low-density a-InGaZnO$_{4}$ (ρ = 5.53 g/cm³), O atom (bonded to 1 In and 3 Zn; 3.67 Å from the defect) at interstitial H (charge -1; as a hydroxyl; nearest metals In at 2.5 Å, Ga at 2.5 Å, Ga at 2.6 Å, Zn at 2.6 Å and In at 3.1 Å) | DFT-r2SCAN (remark: such values missed their lab check; a learned potential made the glass; metals trap two of the electrons, and in HSE06 such forms are almost never as stable as charge +1; includes a lasting rearrangement of the glass) | ¹⁷O C_Q 2.70 MHz | quadrupole asymmetry parameter η 0.58